{"compound": "fully oxygen-covered TiN(111), with the O adatoms extending the N sublattice and a third of them carrying H", "system": "surface O atom (bonded to 3 Ti; accepting an H bond from N; 0.1 Å below the adsorbate-free surface's top heavy atom) beside reacted HfCp(NMe2)3 (turned into C11H24HfN3 (with H from the slab, with no bond to the surface)), surface coverage 0.62 nm⁻²", "method": "r2SCAN on r2SCAN+rVV10 geometries", "remark": "an idealized termination; other products may be lower; the hole is probably overscreened in this small cell", "Bader charge on core-ionised O, counting the hole's positive charge [e]": -0.81}
{"compound": "the reaction MoCp2Cl2* → MoCp2Cl* + Cl* on Mo(110) precovered with 5.7 CH3 per nm²", "system": "1.75 nm² cell", "method": "harmonic transition-state theory on rev-vdW-DF2", "remark": "this method missed its lab check on clean surfaces' barriers; an adsorbed state may be short-lived; may be too fast, as any rise to the separated fragments isn't counted", "log₁₀ of the forward rate constant kf (s⁻¹) at 200 °C": 7.1, "log₁₀ of the forward rate constant kf (s⁻¹) at 300 °C": 8.1, "log₁₀ of the forward rate constant kf (s⁻¹) at 400 °C": 8.8}
{"compound": "amorphous In2O3", "system": "In atom (bonded to 6 O at 2.03 to 2.60 Å), defect-free, quenched sample 5", "method": "r²SCAN", "remark": "such values missed their lab check, which had only other elements; a learned potential made the glass", "¹¹⁵In NQCC (C_Q) [MHz]": -345, "ηQ": 0.38}
{"compound": "aqueous conversion of [Sn(C2H7O7P2)(H2O)4]⁺ (roughly square pyramidal, singlet, ligand bound by 1 phosphoryl O, protonated at alcohol O and phosphoryl O ×3) to [Sn(C2H7O7P2)(H2O)2]⁺ (seesaw, singlet, ligand bound by 2 phosphoryl O, protonated at alcohol O and phosphoryl O ×3)", "system": "balanced by liquid water; ligand, in any protonation state: 1-hydroxyethane-1,1-diphosphonate", "method": "r2SCAN-D4/SMD//B3LYP-D4 with no outer waters", "remark": "not checked against measurements", "ΔG⦵ at 25 °C [kJ mol⁻¹]": -6.0}
{"compound": "zinc(II) oxide (ZnO)", "system": "vanadium on the Zn site, net spin moment: 0 μB for charge +3, 1 μB for charge +2", "method": "DD-r2SCAN", "(3+/2+) CTL above the VBM [eV]": 0.93, "(3+/2+) CTL below the CBM [eV]": 2.42}
{"compound": "aluminum nitride (AlN)", "system": "(V_N + V_Al) complex, net spin moment: 1 μB for charge -1, 0 μB for charge -2", "method": "DD-r2SCAN", "offset ΔQ of the potential energy curve minima for charge states -1 and -2 [amu^½ Å]": 2.23, "maximum atomic displacement between charge states -1 and -2 [Å]": 0.30}
{"compound": "neodymium-doped HfO2 in the polar Pca2_1 phase, Nd on 6.25% of cation sites with compensating V_O on 1.56% of O sites", "system": "(111) film, εxx = εyy = -2%, single SQS cell (Hf30Nd2O63), lowest unconstrained switching pathway found, 32 f.u. switched", "method": "LDA", "remark": "not checked against measurements", "ΔEsw (switching barrier) [meV per formula unit]": 31.9}
{"compound": "vapor-phase conversion of B(CH3)3 and OH into B(CH2)(CH3)2 and H2O by an abstraction mechanism", "method": "ωB97M-V//ωB97X-D3(BJ)", "enthalpy of reaction at 298 K [kJ mol⁻¹]": -88.9, "Gibbs free energy of the products relative to the reactants at 100 °C and 1 bar [kJ mol⁻¹]": -94.2, "Gibbs free energy of the products relative to the reactants at 200 °C and 1 bar [kJ mol⁻¹]": -96.2, "Gibbs free energy of the products relative to the reactants at 300 °C and 1 bar [kJ mol⁻¹]": -98.3, "Gibbs free energy of the products relative to the reactants at 400 °C and 1 bar [kJ mol⁻¹]": -100.4}
{"compound": "CoSi2", "space_group": "Fm-3m", "system": "H migration by the interstitial mechanism, no tunneling", "method": "RPBE + harmonic transition-state theory on rescaled r2SCAN geometries and vibrations", "remark": "not checked against measurements", "log₁₀ D (D in m²/s) at 100 °C": -9.1, "log₁₀ D (D in m²/s) at 400 °C": -8.1, "log₁₀ D (D in m²/s) at 800 °C": -7.7, "effective activation energy of diffusivity, −kB d(ln D)/d(1/T), at 400 °C [eV]": 0.15, "log₁₀ of the diffusivity prefactor in m²/s at 400 °C": -7.0}
{"compound": "bare (110) surface of RuAl", "system": "ordered monolayer of the carboxylic acid C8H8O2 (R-COOH → RCOO* + ½ H2, R = benzyl), 3.99 molecules per square nanometre, with 2 in the computational cell", "method": "optB88-vdW on rev-vdW-DF2 geometries", "remark": "not checked against measurements; r2SCAN+rVV10's magnetism here may be an artefact; noisy by about 0.05 eV", "substrate work function before coating [eV]": 4.92}
{"compound": "a-InGaZnO (In:Ga:Zn = 5:1:3)", "system": "In atom (with a share of the trapped electrons; neighbours O at 2.15, 2.18, 2.18 and 2.22 Å; nearest metal In at 2.90 Å; 1.77 Å from the defect) at an O vacancy holding one H (charge -1; as H on metal; the missing O was bonded to 4 In; nearest metals In at 1.7 Å, In at 1.8 Å, In at 2.2 Å, In at 2.4 Å and Zn at 3.2 Å)", "method": "HSE06 on r2SCAN geometries", "remark": "such values missed their lab check, which had only other elements; a learned potential made the glass; it may ionize in a larger cell; metals trap two of the electrons, and in HSE06 such forms are almost never as stable as charge +1", "¹¹⁵In NQCC (C_Q) [MHz]": 118, "ηQ": 0.11}
{"compound": "hydroxylated m-HfO2(-111) slab with 2.3 singly coordinated and 2.3 bridge-bonded OH groups per nm² of surface", "system": "C atom (in C4H10Ga; bonded to 2 H, C and Ga; one of 2 alike) of the adsorbed product of the step O-H* + GaEt3 → O-GaEt2* + C2H6, surface coverage 0.76 nm⁻²", "method": "r2SCAN on r2SCAN+rVV10 geometries", "remark": "the product may have lower forms", "ground-state QTAIM charge of C [e]": -0.32, "Bader charge on core-ionised C, counting the hole's positive charge [e]": -1.17, "adsorbate Bader electron gain in the core-hole state (overstates charge transfer)": 0.14, "spread of the C 1s initial-state shifts across like atoms (highest minus lowest) [eV]": 0.35}
{"compound": "amorphous In-Ga-O with In:Ga = 3:1", "system": "In atom (neighbours O at 2.11, 2.14, 2.15, 2.20, 2.24 and 2.30 Å; nearest metal Ga at 2.96 Å; 3.69 Å from the defect) at interstitial H (charge +1; as a hydroxyl; nearest metals In at 2.7 Å, In at 2.7 Å, In at 2.8 Å, In at 2.9 Å and In at 3.0 Å)", "method": "HSE06 on r2SCAN geometries", "remark": "such values missed their lab check, which had only other elements; a learned potential made the glass; includes a lasting rearrangement of the glass", "¹¹⁵In NQCC (C_Q) [MHz]": 186, "ηQ": 0.22}
{"compound": "interstitial O near the interface of SiO2 on the polar faces of GaN", "system": "0.2 Å into the GaN from interface 1, the Ga face, (0001), of GaN against SiO2, bonded to 2 Ga + 1 N at charge +2, bonded to 3 Ga at charge -2", "method": "HSE06", "remark": "one site in one model; a metastable level; this method missed its lab check; includes rebonding", "total mass-weighted displacement, 0/-1 [amu^½ Å]": 13.7}
{"compound": "perovskite SrZrO3 with 2 Nd for Sr and 1 Sr vacancy in 8 formula units", "system": "lowest arrangement found, stress-free, space group Pm", "method": "r2SCAN+rVV10", "remark": "not checked against measurements; 4f levels left out", "O contribution to the valence band maximum": 0.96, "fraction of Zr character at the bottom of the conduction band": 0.82, "fraction of O character at the bottom of the conduction band": 0.08, "fraction of Sr character at the bottom of the conduction band": 0.08}
{"compound": "ZrN", "space_group": "Fm-3m", "system": "(110) surface, 16.2 Å slab, with a stepped cut in a cell of 4.59 × 6.49 Å, for the Zr atom 0.13 Å below the outermost atom", "method": "r²SCAN", "remark": "r2SCAN probably overstates the clean faces' magnetism", "partial charge from Bader analysis [e]": 1.98, "shortest Zr-N interatomic distance [Å]": 2.076, "on-site magnetic moment m [Bohr magnetons]": 0.01}
{"compound": "c-boron nitride", "system": "H_i, total spin moment of 1 μB in the 0 charge state and 0 μB in the -1 charge state, with a metastable structure in the 0 charge state", "method": "HISS", "remark": "from an extrapolated curve; such barriers missed their lab check, and real ones can be far lower", "hole capture barrier Eb (classical, CCD, initial charge state q = -1) [eV]": 1.40}
{"compound": "hexagonal lanthanum(III) oxide", "system": "Co_La, charge +3, spin 5/2, about Cs symmetry, nucleus: La with 7 O at 2.34 to 2.72 Å, 3.99 Å from the atom with the most spin, mean of 2 alike", "method": "HSE06", "remark": "hardly checked against measurements for such a metal; a lower, rearranged state exists; the isotropic part lacks core polarization", "A_iso(¹³⁹La) [MHz]": 3.48, "anisotropic HF constant b of ¹³⁹La (defined by A∥ = a + 2b) [MHz]": 1.02}
{"compound": "α-stannous oxide", "system": "(H_i + N_O) complex, q = 0, point group C1, approximately Cs", "method": "r²SCAN", "bond length r(N–H) in the defect centre [Å]": 1.024, "total spin moment m_spin [Bohr magnetons]": 0}
{"compound": "diamond-cubic Ge", "space_group": "Fd-3m", "system": "I on Ge's site, in the growth that favours it most, with chemical potentials relative to the elements of -1.06 eV for I and 0 eV for Ge", "method": "r2SCAN with HSE06 band edges", "remark": "an unsure finite-size correction; not checked against measurements", "formation energy in the -1 charge state with the Fermi level at the valence band maximum [eV]": 5.51}
{"compound": "NbAl3", "space_group": "I4/mmm", "system": "P trapped at a vacancy of Nb, P next to 8 Al", "method": "PBEsol on rescaled r2SCAN geometries", "remark": "not checked against measurements", "interstitial P–vacancy binding energy without zero-point correction (positive = attractive) [eV]": 3.73, "Eb(P–vacancy) for interstitial P (positive = bound, incl. r²SCAN ZPE) [eV]": 3.74}
{"compound": "p(2×2)-O/Ir(111) (0.25 ML, fcc hollow)", "system": "C atom (in C2H7NSi; bonded to 3 H and N; one of 2 alike) of reacted SiH3(NMe2) (split into C2H7NSi (on Ir and O), H (on Ir) and OH (with O from the slab, with no bond to the surface)), surface coverage 0.98 nm⁻²", "method": "PBEsol ΔSCF on r2SCAN+rVV10 geometries", "remark": "not checked against measurements; other products may be lower", "core-level C 1s binding-energy shift (relative to C bonded to 3 H and N in gaseous SiH3(NMe2), after adding the adsorbate-free surface's work function) [eV]": -0.95}
{"compound": "an extra Mo atom in amorphous Sc2O3", "system": "charge +4, mean over cells", "method": "r2SCAN+rVV10 on r2SCAN geometries", "remark": "not checked against measurements; a learned potential made the glass; a lower path may be missing", "migration energy barrier to a distance of 10 Å, referenced to the lowest site [eV]": 5.61}
{"compound": "alpha-tellurium dioxide", "system": "Ag_i", "method": "r²SCAN", "silver Bader net charge at a total defect charge of +3 [e]": 1.02, "silver Bader net charge at a total defect charge of +2 [e]": 0.88, "silver Bader net charge at a total defect charge of +1 [e]": 0.62, "silver Bader net charge at a total defect charge of -1 [e]": 0.49}
{"compound": "bare cubic TaN(100), distorted", "system": "Cl atom (bonded to Ta of the surface) of reacted GaCl3 (split into Cl2Ga (on Ta) and Cl (on Ta)), coverage 0.65 per nm²", "method": "r2SCAN ΔSCF on r2SCAN+rVV10 geometries", "remark": "its lab check passed, but had no case like this; the thin slab distorts; the surface is metastable, as it has a lower form; the slab is probably too thin, so it may be 0.4 eV off; other products may be lower", "binding energy of the Cl 2p3/2 photoemission line (zero at the Fermi level, calibrated using one measured line) [eV]": 198.40}
{"compound": "dissociation of adsorbed CH3CH2OH into CH2CH2OH* and H* on Ru(0001) bearing 1.3 2,4-dimethylpentadienyl per nm²", "system": "1.59 nm² cell, dmpd: 2,4-dimethylpentadienyl", "method": "optB88-vdW//rev-vdW-DF2", "remark": "the same calculation in rev-vdW-DF2 missed its lab check on clean surfaces' barriers", "activation barrier relative to the adsorbed reactant [eV]": 0.74, "reverse activation energy relative to the separately adsorbed products [eV]": 0.87}
{"compound": "clean β-Ga2O3(010) surface", "system": "surface Ga atom (bonded to 5 O; 1.8 Å below the adsorbate-free surface's top heavy atom) beside reacted SiH2I2 (split into SiH2 (on O) and 2 × I (on Ga)), surface coverage 0.73 nm⁻²", "method": "PBEsol ΔSCF on r2SCAN+rVV10 geometries", "remark": "its lab check passed, but had no case like this; the surface is metastable, as it has a lower form; other products may be lower", "binding energy offset of the gallium 2p3/2 photoemission peak from the substrate's own peak [eV]": 0.67}
{"compound": "NiSi2", "space_group": "Fm-3m", "system": "N trapped at a vacancy of Ni, N next to 3 Si, including the vacancy's formation, N taken from NH3 with release of H2, removed Ni referred to the pure element", "method": "RPBE on rescaled r2SCAN geometries", "remark": "not checked against measurements", "solution energy without ZPE correction [eV]": 3.77, "energy of solution corrected for zero-point vibrations using r2SCAN frequencies [eV]": 3.38}
{"compound": "CdTe:Cl (F-43m, N_Cl = 4.5×10²⁰ cm⁻³, 3.12% of Te sites)", "system": "ordered doping with neutral centers, lattice parameters constrained to undoped r2SCAN+rVV10 values, excluding spin-orbit coupling", "method": "LAK on r2SCAN geometries", "remark": "not checked against measurements; the sampled k-points may miss some valleys", "EF relative to the CB edge (undoped host, equal number of excess electrons, jellium countercharge) [eV]": 0.967}
{"compound": "an extra Br atom in amorphous Ru50Ta50", "system": "in one cell, at the highest saddle of the easiest endless path, with nearby atoms Ru 2.36, Ru 2.42, Ta 2.54, Ta 2.54, Ta 2.61, Ta 2.64 Å away, without zero-point energy", "method": "RPBE on rescaled r2SCAN geometries", "remark": "not checked against measurements; a site's energy may be too low, if the glass itself settled; for H in metallic glasses such barriers are mostly above the measured ones; a learned potential made the glass", "diffusion activation energy [eV]": 2.83}
{"compound": "bilayer of SnSSe (S-Sn-Se from the bottom) in AbC AcB stacking", "system": "stacking notation starts at the bottom, capitals mark anions", "method": "rev-vdW-DF2", "remark": "not checked against measurements", "vacuum-aligned VBM (upper-side vacuum) [eV]": -5.945, "conduction band edge Ec relative to the vacuum level on the upper side [eV]": -5.370}
{"compound": "amorphous In-Zn-O with In:Zn = 5:1", "system": "O atom (bonded to 4 In; 2.72 Å from the defect) at an O vacancy holding two H (charge 0; as two H on metals; the missing O was bonded to 3 In; nearest metals In at 1.8 Å, In at 2.3 Å, In at 2.4 Å, In at 3.1 Å and In at 3.3 Å)", "method": "LAK on r2SCAN geometries", "remark": "such values missed their lab check; a learned potential made the glass; the sign means little, as η is near 1", "¹⁷O quadrupole coupling constant (C_Q) [MHz]": 2.27}